We ran LDA on Li-P co-doped wurtzite GaN with 12.5% Li and 12.5% P on the cation sites (0 GPa, Ga36Li6P6N48 quasirandom supercell, single configuration) (remark: the same calculation in r2SCAN+rVV10 missed its lab check) and found that its ε_xx^∞ (x ⊥ c) is 5.62 and its ε_∞ parallel to c is 5.82.

When V_O+NH near the interface of amorphous Al2O3 on amorphous InGaZnO4 (0.2 Å into the a-InGaZnO4 from interface 1) is calculated with HISS (remark: one site in one model; shallow levels aren't counted; the passivant doesn't stay bonded at the defect; includes a wider rearrangement of the stack), the stable charge state at the VBM of amorphous InGaZnO4 is 4 e and the stable charge state at the CBM of amorphous InGaZnO4 is 0.00 e.

We ran r2SCAN+rVV10 on O at the coincidence interface of Rh(111) with two sheets of graphene (area per solute 0.81 nm², commensurate at 13:16 surface cells, twist angle of 13.9°, in-plane strains of -1.6% and -1.6% in the graphene) (remark: not checked against measurements; an idealized interface, with no sites tried inside the graphene) and found that its segregation energy from interstitial solution in bulk rhodium to the energetically most favourable site (negative if bound) is -3.02 eV.

When an adlayer of Cp on Al/Co-terminated CoAl(110) (slab cell with a surface area of 1.6 nm²) is calculated with optB88-vdW//rev-vdW-DF2 (remark: not checked against measurements; a forced packing, past saturation), the average formation energy per adsorbate with respect to CH4 and H2 gases, 5.0 adsorbates/nm² is 5.61 eV.

We ran DD-PBE0 on F_O in amorphous In-Ga-Zn-O (In:Ga:Zn = 3:1:1) (E_F at CBM, vs. ½F2 and ½O2, original O-site coordination: 1 Ga (1.83 Å) + 2 In (2.07, 2.20 Å)) (remark: a learned potential made the glass; not checked against measurements; one site in one model) and found that its formation energy in charge state +1 is -0.79 eV.

When bis(2,4-dimethylpentadienyl)ruthenium adsorbed on a full inhibitor layer of (dimethylamino)trimethylsilane (bound by SiMe3(NMe2) + H* → SiC3H9* + C2H7N; 2.8 per nm²), less one molecule per cell, on amorphous SiO2 with 4.1 OH per 100 Å² of surface (in-plane cell area 1.45 nm²) is calculated with transition-state theory on ωB97M-V//r2SCAN+rVV10 (remark: not checked against measurements; one patch of a glass that a learned potential made; the slab has a lower form; with estimated vibrations), the Arrhenius activation energy E_a,des for desorption of the intact molecule, T = 250 °C is 0.74 eV, the 150 °C rate constant for desorption as the intact molecule, as log10(k/s⁻¹) is 10.1, the 250 °C rate constant for desorption as the intact molecule, as log10(k/s⁻¹) is 11.8 and the 350 °C rate constant for desorption as the intact molecule, as log10(k/s⁻¹) is 12.9.

We ran PBE0-D3(BJ)/SMD//B3LYP-D4 with 12 explicit outer waters on the aqueous half-reaction [Sn(OH)2(H2O)4]²⁺ + 2 e⁻ ⇌ [Sn(OH)2(H2O)] + 3 H2O (remark: the method's mean absolute error on like measurements is 0.19 V) and found that its E°_red (vs. SHE) is 0.09 V.

We ran HSE06 on r2SCAN+rVV10 geometries on antipolar orthorhombic (Pbca) HfO2 with Ce on 12.5% of the cation sites, with the dopants clustered on neighbouring sites (unstrained Hf28Ce4O64 supercell) (remark: not checked against measurements) and found that its highest occupied level relative to that of the polar Pca2_1 phase, aligned at the anions is -0.11 eV and its E_CBM − E_CBM(polar Pca21 phase), aligned at the anions is 0.00 eV.

We ran r2SCAN on an O atom (bonded to 1 In and 3 Zn; 3.28 Å from the defect) at an O vacancy holding one H (charge -1; as H on metal; the missing O was bonded to 3 In; nearest metals In at 1.6 Å, In at 1.9 Å, In at 2.1 Å, Zn at 3.0 Å and Zn at 3.3 Å) in amorphous InGaZnO4 with a low mass density of 4.75 g cm⁻³ (remark: not checked against measurements; a learned potential made the glass; it may ionize in a larger cell; metals trap two of the electrons, and in HSE06 such forms are almost never as stable as charge +1; without the cell's charged background, about 0.2 eV higher per unit of positive charge; with the core hole its sign may differ) and found that its initial-state ΔBE(O 1s) vs. the O mean in the defect-free film is 0.19 eV and its change in the atom's initial-state O 1s binding energy on introducing the defect is -0.21 eV.

We ran HSE06 on a pair made of a vacancy on the oxygen sublattice and germanium at the aluminum position in alpha-alumina in R-3c, rhombohedral (ground-state structure at each charge state q) (remark: not checked against measurements) and found that its defect relaxation volume in charge state +1 at E_F = E_VBM is 1.3 Å3, its relaxation volume of the defect with charge +1, electron chemical potential at the CBM is 9.5 Å3, its change in formation energy per unit tensile biaxial strain in the (001) plane for charge state +1 with the Fermi level at the valence band maximum is 52 meV/%, its dE_f/dε for uniaxial stress ∥ [100] (ε > 0 in tension, q = +1, E_F = E_VBM, min. over orientations) is -26 meV/% and its formation energy change per unit tensile strain under [100] uniaxial stress, highest value over orientations, q = +1, E_F at the valence band maximum is 58 meV/%.

We ran ωB97M-V//ωB97X-D3(BJ) on H⁻ production by DEA to gas-phase MnH(CO)2 with Mn(CO)2 as the neutral fragment (remark: not checked against measurements; a ground state's spin is unsure) and found that its thermochemical reaction threshold ΔE(0 K) is 1.98 eV.

When the removal of one surface atom as SiCl2(g) on initially bare Si(100), with buckled dimers (p(2×2)), after adsorbing 3.4 HCl per nm² (1.18 nm² cell) is calculated with RPBE//r2SCAN+rVV10 (remark: not checked against measurements; an upper bound), the removal energy at the easiest site found, with any ligands taken from the surface is 4.29 eV.

We ran scalar-relativistic Hartree-Fock on a pair of neutral Y and Pd atoms in vacuum (lowest-energy electronic solution found, classical scattering integral over the repulsive part of the pair potential, energy as E_CM) (remark: not checked against measurements) and found that its σ_MT(E = 100 eV) is 4.62 Å², its σ_MT(E = 300 eV) is 3.04 Å², its σ_MT(E = 1000 eV) is 1.76 Å² and its σ_MT(E = 3000 eV) is 0.929 Å².

When gaseous AlH(OtBu) (name: (tert-butoxo)hydridoaluminium) is calculated with ωB97M-V//ωB97X-D3(BJ), the ΔE_relax (cation, neutral geometry → rearranged cation geometry) is -0.89 eV and the E(anion//anion) − E(anion//neutral) is -0.39 eV.

We ran r2SCAN on Si at the coincidence interface of Ru(0001) with Si-terminated 3C-SiC(111) (areal solute density 1/0.76 nm⁻², commensurate 4:3 surface cells, θ = 30°, ε(SiC) = 1.4%, 1.4%) (remark: not checked against measurements; an idealized interface, with no sites tried inside the SiC) and found that its energy change on moving the solute from a substitutional site in bulk Ru to the most stable segregation site is -0.53 eV.

When the Σ7 (21-30)[0001] symmetric tilt grain boundary in hcp Re is calculated with RPBE (remark: not checked against measurements; the work of separation may be too high; may not be converged; the cut leaves faces that lie above the crystal's plain ones), the separation energy is 4.75 J/m².

We ran LC-ωPBE-D3(BJ)/SMD//B3LYP-D4 on the aqueous cleavage of the Zr-N bond of Zr(OH)3-NHZr(OH)3 (a cluster model of the oxidised surface of a nitride of Zr) by HF (3 further explicit waters, etchant at 1 mol/L, a path on which the metal first binds the new group) (remark: this method missed its lab check; no saddle was found, so a constrained structure stands in for it; includes the metal's uptake of water; the metal may hold too few waters; forms with a further bridge, which can be much lower, were left out) and found that its Gibbs free energy of TS2 (Zr–N bond cleavage) relative to the separated reactants at 25 °C is -122.8 kJ mol⁻¹.

When an antiparallel bilayer of CdBr2 on InSe with its upper layer shifted 7/12 of the cell's long diagonal from AbbA AcB stacking (sites lettered from the bottom, anions in capitals, strained to a common lattice, AbbA BaC is at 1/3) is calculated with r2SCAN+rVV10 (remark: not checked against measurements), the energy with respect to the AbbA BaC stacking configuration is 10.21 meV per unit cell, the vdW gap d_vdW (atomic plane to atomic plane) is 3.246 Å and the potential step (top vacuum minus bottom vacuum) is 66.5 mV.

When wurtzite GaN with Mg on 25% of the cation sites and Hf on 25% of the cation sites (stress-free, one quasi-random Ga24Mg12Hf12N48 cell) is calculated with PBEsol (remark: not checked against measurements), the longitudinal acoustic velocity along c (open circuit) is 5.66 km/s.

When a pair made of interstitial hydrogen and zirconium at the aluminum position in aluminum nitride (ground-state structure at each charge state q) is calculated with HSE06 (remark: the pair may not be bound; not checked against measurements), the lowest diagonal component of the elastic dipole tensor in its principal axes, for charge state +2 and a Fermi level at the valence band edge (positive if it swells the crystal) is 9.2 eV, the middle of the three eigenvalues of the elastic dipole P, charge state q = +2, Fermi level pinned at the VBM, P > 0 for expansion is 9.6 eV and the most positive principal value of the elastic dipole tensor for charge state +2, Fermi level pinned at the VBM (positive for an expansive defect) is 21.5 eV.

When the reaction OH* + HCOOH → O2CH* + H2O on amorphous HfO2 with 6.7 OH per 100 Å² of surface (cell footprint 1.19 nm², gas pressure set to 10 Pa) is calculated with transition-state theory on rev-vdW-DF2//r2SCAN+rVV10 (remark: this method missed its lab check on sticking probabilities; an upper limit; no saddle was found; one patch of a glass that a learned potential made), the decadic logarithm of the reaction probability per incident molecule at 250 °C is 0.0.

When silicon–fluorine bond hydrolysis in Si(OH)3-F by liquid water (microsolvated by 3 additional waters, in pure water, associative channel, not the lowest located) is calculated with DLPNO-CCSD(T)/CBS//B3LYP-D4 plus ωB97M-V/SMD solvation (remark: this method missed its lab check), the ΔG‡(25 °C, largest rise from reactants or any earlier minimum) is 90.0 kJ mol⁻¹.

When C36 TaZn2 is calculated with optB88-vdW//rev-vdW-DF2 (remark: not checked against measurements), the enthalpy of formation at 298 K (harmonic approximation) is -0.066 eV atom⁻¹.

When an anatase cell of 8 TiO2 units with 2 of its titanium atoms replaced by tellurium (one special quasirandom structure, stress-free, space group P-1) is calculated with PBEsol (remark: not checked against measurements), the softest optical mode frequency at Γ (24 atoms per cell, LO-TO splitting not included) is 56 1/cm and the maximum zone-center optical frequency ω_max for the 24-atom cell excluding LO-TO splitting is 828 1/cm.

We ran ωB97M-V//r2SCAN+rVV10 on the reaction N-H* + SiMe3(NEt2) → N-SiMe3* + HNEt2 (first ligand exchange) on β-Si3N4 (0001) surface with NH2 and NH densities of 6.0 and 6.0 nm⁻², respectively (in-plane supercell area 1.50 nm²) (remark: r2SCAN+rVV10 missed its lab check on barriers; a higher saddle may lie on the way; includes a rearrangement after desorption) and found that its effective energy barrier including the desorption step (largest climb from any state to any later state) is 1.85 eV.

When the gas-phase electron-impact dissociative ionization InHI + e⁻ → I⁺ + InH + 2e⁻ is calculated with B2GP-PLYP-D3(BJ)//ωB97X-D3(BJ) (remark: not checked against measurements), the thermochemical reaction threshold ΔE(0 K) is 11.92 eV.

When B trapped at a vacancy of Ti in titanium nitride in Fm-3m, cubic (nearest neighbors of B: 3 N) is calculated with RPBE on rescaled r2SCAN geometries (remark: not checked against measurements), the vacancy trapping energy of interstitial boron neglecting zero-point energy (positive when trapping is favorable) is 3.53 eV and the zero-point-corrected vacancy binding energy E_bind of interstitial B (ZPE from r2SCAN, positive when binding is favorable) is 3.52 eV.

When an In atom (neighbours O at 2.09, 2.17, 2.18, 2.22, 2.23 and 2.30 Å; nearest metal In at 3.22 Å; 7.03 Å from the defect) at an O vacancy holding one H (charge 0; as H on metal; the missing O was bonded to 2 In and 2 Ga; nearest metals Ga at 2.0 Å, In at 2.3 Å, Ga at 2.4 Å, In at 2.4 Å and Ga at 3.4 Å) in amorphous In-Ga mixed oxide with a molar In-to-Ga ratio of 3:1 is calculated with LAK on r2SCAN geometries (remark: a learned potential made the glass; it may ionize in a larger cell; this form is never the stable one in HSE06), the s-orbital spin population in the atom's PAW sphere is 0.002 electrons, the α minus β p-electron population in the atom's PAW sphere is 0.000 electrons and the local d spin magnetization in the PAW sphere is 0.000 electrons.

When surface-bound SiF2 on IrSi (011) in the b < a < c axis setting, Si-terminated is calculated with rev-vdW-DF2, the change in zero-point energy upon adsorption is 0.07 eV, the net Bader charge of the adsorbate is 0.67 e, the work-function difference between the surface with and without the adsorbate, one adsorbate per 1.57 nm² is 0.22 eV and the highest harmonic vibrational frequency of the adsorbate is 850 1/cm.

When the gas-phase dissociative electron attachment e⁻ + InH2(NH2) → InH(NH2) + H⁻ is calculated with CCSD(T)//ωB97X-D3(BJ) (remark: not checked against measurements), the thermochemical reaction threshold ΔE(0 K) is 2.35 eV.

We ran transition-state theory on r2SCAN-D4//PBE0-D3(BJ) with Lindemann falloff on the gas-phase reaction Hf(CH3O)(MeCp)2(CH3) → Hf(HCHO)(MeCp)2 + CH4 (remark: the same calculation in ωB97M-V missed its lab check on main-group rates) and found that its log₁₀ of the unimolecular rate constant k_uni (s⁻¹) at 300 °C in 100 Pa of N2 is -1.2.

When CHCNH2 adsorbed on the Ni/Si termination of NiSi(111) is calculated with detailed balance with unit sticking on RPBE//rev-vdW-DF2 (remark: the same calculation in rev-vdW-DF2 missed its lab check on binding energies), the log10(k_des/s⁻¹) at 200 °C is -6.9, the log10(k_des/s⁻¹) at 300 °C is -2.5 and the log10(k_des/s⁻¹) at 400 °C is 0.6.